Calculated properties

Bi2ScSe4Cl (C2/m, monoclinic) | AMSET without the carriers' screening of phonons (r²SCAN's bands fitted to HSE06's, with spin-orbit coupling) | relative contribution of polar optical phonons to electron scattering in the pure crystal at 300 K: 99 % | n-type power factor anisotropy at 300 K (AMSET, best-axis peak over worst-axis value at the same doping): 2.9 | AMSET power factor at 300 K and optimal electron doping along the most favourable axis: 2.7 μW/(cm K²) | electron conductivity σn at 300 K (10¹⁹ electrons/cm³, AMSET): 64 S/cm | AMSET-calculated mobility at 300 K for an electron concentration of 10¹⁹ cm⁻³: 40 cm2/V·s